MoIr₂ (No. 62) by HSEsol => electronic DOS in a window of about ±0.4 eV centered on the Fermi energy 0.365 states/eV per atom
ordered LaCoGe₀.₅Si₀.₅ (No. 99), Ga on the Ge site, 1-in-4 replacement by SOGGA (remark: doubtful: the average over energy may be far from the value at the Fermi level itself, and can even change the other way) => electronic DOS in a window of about ±0.4 eV centered on the Fermi energy 0.733 states/eV per atom, near-E_F spin polarization 10.51 %
2H-TaSe2 (P63/mmc), Nb substituting for Ta, 1 in 8 by HSE06+D3(BJ) (remark: doubtful: the cells may differ in a second way, such as a distortion that only some of them made, so their differences needn't come from the stated change) => electronic DOS in a window of about ±0.4 eV centered on the Fermi energy 0.433 states/eV per atom
Y₃MnAl₃Si₂ (No. 189) by GGA-PBEsol (remark: not the ground state) => electronic DOS in a window of about ±0.4 eV centered on the Fermi energy 0.515 states/eV per atom, near-E_F spin polarization -43.79 %, maximum atom-resolved spin moment 2.062 μ_B